Calculated properties

Rb2KRuF6 [C2/m] by r2SCAN meta-GGA → magnetic moment per atom 0.10 Bohr magnetons per atom
BiI3-type FeCl3 by r²SCAN+U+rVV10 → magnetic moment per atom 0.00 Bohr magnetons per atom
TaVAl [Amm2] by r2SCAN meta-GGA → magnetic moment per atom 0.00 Bohr magnetons per atom
GaCr3N2 [Cmcm, No. 63] by r2SCAN meta-GGA → magnetic moment per atom 0.00 Bohr magnetons per atom